Formula	Space group	Functional	Remark	Result
Ca4HfN4	P-1	r2SCAN meta-GGA	-	m_e* 0.45 m0
NpIClF	R3m	r²SCAN+rVV10	-	ab-plane effective electron mass 35 m0
La3N2Cl3	Cmcm	r²SCAN+rVV10	-	m_h* (∥ a) 0.96 m0; m_h* along c 13 m0
Co2Ni5Cu2	C2/m	r2SCAN meta-GGA	-	net magnetization 0.8 μB per atom
YHf2Zn9	R-3m	r2SCAN meta-GGA	-	shear modulus 61.1 GPa; modulus of elasticity in tension 154 GPa; Poisson ratio 0.26; density 8.81 g/cm^3; modulus of hydrostatic compression 107 GPa; universal anisotropy 0.04
IrAg2Zn5	I4/mmm	r2SCAN meta-GGA	-	average QTAIM atomic volume of Ir 20.2 Å3; average QTAIM atomic volume of Ag 17.3 Å3; average QTAIM atomic volume of Zn 12.4 Å3
Mn2Fe3Sn(PO4)6	P1	r²SCAN+U	-	average QTAIM atomic volume of Mn 10.6 Å3; average QTAIM atomic volume of Fe 7.6 Å3; average QTAIM atomic volume of Sn 9.5 Å3; average QTAIM atomic volume of P 2.8 Å3; average QTAIM atomic volume of O 15.4 Å3
Sr3SnN	C2/m	r²SCAN+rVV10	-	enthalpy of formation -0.8 eV/atom
Na4GeS4	P-421c	r2SCAN meta-GGA	-	enthalpy of formation -1.1 eV/atom
AgSc(CO3)2	C2/c	r²SCAN shifted to the HSE06 gap	-	long-wavelength refractive index 1.83; electronic dielectric constant 3.35; index of refraction n for 589 nm light 1.86; optical birefringence (λ → ∞) 0.092; refractive-index anisotropy at 589 nm 0.098; Abbe value 41
ScNi5Si2	Immm	r2SCAN meta-GGA	-	Sc-3d N(E_F) per eV per Sc atom 0.46; Ni-3d N(E_F) per eV per Ni atom 0.49; Si-3p N(E_F) per eV per Si atom 0.27
Sc4AuC2Bi	P-6m2	r2SCAN meta-GGA	-	imaginary part of the dielectric constant due to interband transitions at 0.5 eV 42; imaginary part of the dielectric constant due to interband transitions at 0.75 eV 33; imaginary part of the dielectric constant due to interband transitions at 1 eV 18; imaginary part of the dielectric constant due to interband transitions at 1.25 eV 15; imaginary part of the dielectric constant due to interband transitions at 1.5 eV 8.4; imaginary part of the dielectric constant due to interband transitions at 2 eV 14
SrPdP	P213	r2SCAN meta-GGA	-	enthalpy of formation -1.1 eV/atom
ScGeO	P4/nmm	r2SCAN meta-GGA	metallic, and in good metals electrons carry most of the heat	B/G ratio 2.12; compressional wave velocity 6.10 km s⁻¹; shear wave velocity 3.28 km s⁻¹; average sound velocity 3.67 km s⁻¹; Debye temperature 437 K; lower limit of lattice thermal conductivity 1.1 W/(m K)
V2Pd2Pt	Cmmm	r2SCAN meta-GGA	-	plasma frequency 3.78 eV; √⟨v_F²⟩ 3.27 ×10⁵ m/s; figure of merit ρ_0λ 12.4 ×10⁻¹⁶ Ω m²; lowest plasma frequency ω_p 2.62 eV; highest plasma frequency ω_p in any direction 4.32 eV; best-axis ρλ 10.0 ×10⁻¹⁶ Ω m²
normal spinel Mg2TiO4	-	r2SCAN meta-GGA	-	density of states effective mass for electrons 17 m0; effective conduction band density of states (300 K) 1.8e+21 cm⁻³; energy of the next conduction band above the lowest one 0.00 eV; m_h* 2.9 m0; valence-band density-of-states effective mass 13 m0; VB effective density of states at room temperature 1.2e+21 cm⁻³